Q: What does DFT (r2SCAN) give for a (100)-oriented film of ScRhPtIn (approximately 11 Å thick)?
A: The vacuum work function is 4.0 eV.

Task: estimate the DFT (LDA) result for a neutral molybdenum vacancy defect in NbMoN (No. 129) (24-site supercell).
Answer: DOS within ~0.4 eV of E_F 0.456 states/eV per atom

Q: What does hybrid DFT (HSE06) give for the (11-20) surface of CoPt2Cu (R3m) (4.0 Å film)?
A: The largest atomic spin magnetic moment is 2.294 μ_B.

Q: What does rVV10 give for a sheet of NiTa2F12 (P-1) (2 layers)?
A: The valence band maximum below the vacuum level is 8.3 eV.

Task: estimate the hybrid DFT (HSE06) result for an arsenic-on-aluminum substitution in Ta2AlC MAX phase (1/8 substitution).
Answer: DOS within ~0.4 eV of E_F 0.309 states/eV per atom

Q: What does DFT (r2SCAN) give for an iron-on-aluminum substitution in chalcopyrite AgAlSe2 (1/8 substitution)?
A: The a is 5.994 angstrom, the c-axis lattice parameter is 10.96 angstrom, the mean dopant–neighbour distance over the 4 closest atoms is 2.400 angstrom and the lattice volume change on a per-atom basis is -0.033 %.

Q: What does DFT (r2SCAN) give for a neutral platinum-on-silicon antisite (next to 2 Mo, 4 Pt and 2 Si) in MoPt2Si3 (No. 26) (24-atom supercell, elemental reference states)?
A: The energy of formation is 2.1 eV.

Task: estimate the r2SCAN+rVV10 result for FePd6Zn5 (No. 12).
Answer: DOS within ~0.4 eV of E_F 0.343 states/eV per atom, spin polarization near the Fermi level -33.71 % and largest atomic spin magnetic moment 3.384 μ_B

Q: What does DFT (r2SCAN) give for Mn23C6 (No. 225) (remark: doubtful)?
A: The DOS within ~0.4 eV of E_F is 0.700 states/eV per atom, the spin polarization near the Fermi level is 6.17 % and the largest atomic spin magnetic moment is 3.490 μ_B.

Q: What does DFT-PBEsol give for a (100)-oriented film of V6Mo (~9 Å thick ({332} of the parent cubic lattice), outermost V replaced by Nb)?
A: The mean NN distance is 2.518 angstrom, the vertical height h between the lowest and highest atoms is 8.036 angstrom and the nearest-neighbor distance between a substituted site and the rest of the film is 2.512 angstrom.

Q: What does DFT (r2SCAN) give for V2FePt3 (No. 65) (remark: not the ground state)?
A: The heat of formation is -0.5 eV atom⁻¹.

Q: What does DFT (r2SCAN) give for the (001) surface of TiMo (Pmmn) (8.9 Å film)?
A: The surface energy per unit area is 2.3 J m-2.

Q: What does hybrid DFT (HSE06) give for KScSe2 (No. 160)?
A: The calculated electronic band gap is 2.4 eV.

Task: estimate the DFT (LDA) result for a neutral gallium-on-tin antisite in Ga6AlSn (No. 123) (32-atom supercell, elemental reference states).
Answer: energy of formation -0.2 eV

Q: What does PET-MAD-S 1.6 (machine-learned potential) give for La2Os4Ga3CuC2 (No. 107)?
A: The Debye temperature from elastic constants is 348.6 K.

Task: estimate the DFT (r2SCAN) result for a titanium-on-niobium substitution in δ′-NbN (No. 194) (1/18 substitution).
Answer: ΔE_sub -1.0 eV

Q: What does r2SCAN+rVV10 give for a neutral selenium vacancy defect (site 5 of 5) in a sheet of TiSn4Se10 (30-site supercell)?
A: The vacuum work function is 5.2 eV.

Q: What does hybrid DFT (HSE06) give for the (11-20) surface of LiTbSe2 (R-3m) (8.1 Å film)?
A: The calculated electronic band gap is 2.5 eV.

Q: What does hybrid DFT (HSE06) give for a neutral phosphorus vacancy defect (next to 4 La and 2 Y) in LaYP2 (No. 123) (32-atom supercell, elemental reference states) (remark: doubtful: it includes the strain energy of another functional's geometry)?
A: The energy of formation is 3.2 eV.

Q: What does DFT (r2SCAN) give for the (110) surface of Fe2NiGa (F-43m) (4.0 Å film)?
A: The mean NN distance is 2.391 angstrom, the height difference between the highest and lowest nuclei in the film is 2.435 angstrom and the separation of the closest pair of atoms is 2.344 angstrom.

Q: What does TPSS give for a neutral molybdenum vacancy defect (6-fold site) in ZrMoCN (No. 143) (36-atom supercell, elemental reference states) (remark: doubtful: it includes the strain energy of another functional's geometry)?
A: The energy of formation is 2.5 eV.

Task: estimate the DFT (LDA) result for Ni substituting for Pt (site 4 of 4) in V2Pt9Au (P4/mmm) (1 in 18).
Answer: DOS within ~0.4 eV of E_F 1.104 states/eV per atom, spin polarization near the Fermi level 15.88 % and largest atomic spin magnetic moment 0.504 μ_B

Task: estimate the r2SCAN+rVV10 result for an ultrathin sheet of GaAl2Te3 (No. 12) (1L).
Answer: electron affinity χ 3.2 eV

Task: estimate the DFT-PBEsol result for KNbO3 (No. 6).
Answer: calculated largest energy gap near the Fermi level 1.958 eV and calculated E_LUMO − E_HOMO 1.958 eV

Q: What does DFT (LDA) give for a (100) slab of NpCu2Ge2 (No. 139) (8.0 Å thick film)?
A: The vacuum work function is 4.2 eV.

Task: estimate the DFT-PBEsol result for the (100) surface of YMn2GeSi (I4mm) (7.7 Å film).
Answer: total magnetic moment per atom 0.8 μB per atom

Q: What does N12 give for Sc5AgSe4S4 (No. 44)?
A: The effective mass of electrons is 0.63 mₑ.

Task: estimate the DFT (LDA) result for a sheet of TaWS3Se (Cm) (3 layers) (remark: doubtful).
Answer: vacuum work function 6.1 eV

Task: estimate the DFT (r2SCAN) result for the (010) surface of InGa2Al2Sb5 (Cm) (6.6 Å film).
Answer: electron affinity χ 4.6 eV

Task: estimate the DFT-PBEsol result for ordered Sr0.25Ca0.75ZrN2 (No. 12).
Answer: volume 13 Å³ per atom

Task: estimate the DFT (r2SCAN) result for a neutral germanium-on-tellurium antisite (next to 3 Ag and 3 Sb) in Ag4GeSb3Te8 (No. 166) (32-site supercell).
Answer: avg. 1NN radial relaxation around the defect (+ outward, − inward) -0.192 angstrom and maximum atomic displacement in the host lattice 0.194 angstrom

Q: What does mBEEF give for a neutral oxygen vacancy defect (site 3 of 4) in PbSeO4 (No. 14) (24-atom supercell, elemental reference states) (remark: doubtful: it includes the strain energy of another functional's geometry)?
A: The energy of formation is 1.0 eV.